Relaxed structures from a DFT study of these cases:
- solid Cr(C10H10)(CO)3 (C10H10 has SMILES CC1=Cc2ccccc2C1); molecular crystal
- gaseous Cr(C10H10)(CO)3 (C10H10 has SMILES CC1=Cc2ccccc2C1)

They can include metastable forms, forms that only their symmetry keeps from distorting, and reference structures, such as a clean host or a free molecule. Many lattices were held, and may come from another functional.

The crystal (Cr(C10H10)(CO)3), relaxed in rev-vdW-DF2 with the lattice free:
{"group": "P2_12_12_1", "cell": {"a": 8.543, "b": 10.575, "c": 12.086}, "sites": [["C", "4a", 0.0239, 0.5399, 0.4997], ["C", "4a", 0.0261, 0.5786, 0.3856], ["C", "4a", 0.0592, 0.1842, 0.1505], ["C", "4a", 0.0729, 0.1042, 0.9245], ["C", "4a", 0.1101, 0.9111, 0.6573], ["C", "4a", 0.1322, 0.4345, 0.5128], ["C", "4a", 0.1348, 0.0141, 0.469], ["C", "4a", 0.1395, 0.4949, 0.3246], ["C", "4a", 0.1525, 0.251, 0.0722], ["C", "4a", 0.1591, 0.2118, 0.9607], ["C", "4a", 0.1768, 0.6887, 0.8913], ["C", "4a", 0.2021, 0.4089, 0.4144], ["C", "4a", 0.2167, 0.8992, 0.138], ["Cr", "4a", 0.2264, 0.0508, 0.0683], ["H", "4a", 0.0555, 0.2123, 0.2373], ["H", "4a", 0.0784, 0.6484, 0.8437], ["H", "4a", 0.0818, 0.0728, 0.8388], ["H", "4a", 0.0823, 0.4423, 0.2568], ["H", "4a", 0.1302, 0.7303, 0.9678], ["H", "4a", 0.1543, 0.3858, 0.5908], ["H", "4a", 0.2223, 0.332, 0.0988], ["H", "4a", 0.2249, 0.7662, 0.8404], ["H", "4a", 0.2337, 0.5507, 0.2853], ["H", "4a", 0.2341, 0.2609, 0.9019], ["O", "4a", 0.0031, 0.889, 0.7159], ["O", "4a", 0.0452, 0.0554, 0.4046], ["O", "4a", 0.2078, 0.8027, 0.1865]]}

A free molecule (13 C, 1 Cr, 10 H and 3 O atoms), relaxed in rev-vdW-DF2:
27
pbc="F F F"
H -2.373 1.099 -1.261
H -3.576 2.285 0.779
H -2.433 3.236 1.768
H -2.934 1.627 2.308
H 0.265 2.409 1.61
H -0.246 0.845 2.266
H 2.066 -0.966 -2.945
H 3.511 -0.649 -0.943
H -0.34 -0.235 -2.908
H 2.598 0.427 1.139
O 2.463 -3.357 1.107
O -0.399 -3.68 -1.939
O -1.431 -1.82 1.74
C 1.768 -2.595 0.553
C 0.031 -2.793 -1.306
C -0.599 -1.694 0.923
C -1.536 1.611 0.684
C -1.525 1.117 -0.576
C -2.681 2.221 1.413
C -0.179 1.434 1.334
C 1.668 -0.458 -2.067
C 2.485 -0.281 -0.931
C 0.302 -0.048 -2.046
C 1.97 0.33 0.253
C -0.205 0.586 -0.895
C 0.631 0.747 0.264
Cr 0.698 -1.398 -0.324

A free molecule (13 C, 1 Cr, 10 H and 3 O atoms), relaxed in rev-vdW-DF2:
27
pbc="F F F"
H -0.089 -1.077 -2.696
H 3.457 -1.907 -1.975
H 3.403 -0.155 -2.212
H 2.485 -1.222 -3.307
H 2.308 -1.671 0.593
H 2.395 0.086 0.386
H -3.504 -0.517 1.153
H -1.973 -0.327 3.106
H -2.58 -0.787 -1.171
H 0.521 -0.409 2.79
O -0.808 3.068 2.856
O -3.129 2.761 -0.617
O 1.118 2.514 -0.866
C -0.886 2.283 1.989
C -2.301 2.096 -0.124
C 0.261 1.973 -0.275
C 1.622 -0.977 -1.353
C 0.311 -0.986 -1.686
C 2.794 -1.074 -2.264
C 1.788 -0.804 0.143
C -2.427 -0.602 1.005
C -1.56 -0.493 2.111
C -1.906 -0.752 -0.315
C -0.143 -0.538 1.934
C -0.512 -0.831 -0.492
C 0.368 -0.698 0.638
Cr -1.012 1.047 0.648
